First-principles data

We ran r²SCAN+rVV10 on the etch step (*O)SiF3 + ClF3(g) → *OClF2 + SiF4(g) (ClF3 breaking the last Si-O back bond; once the site has reacted with 2 HF) on SiO2(101) (α-cristobalite, 4.9 F/nm²) (A_cell = 1.63 nm²) (remark: not checked against measurements; a better way to the gas may need less; other bonds change too) and found that its desorption energy of the gaseous product is 0.31 eV.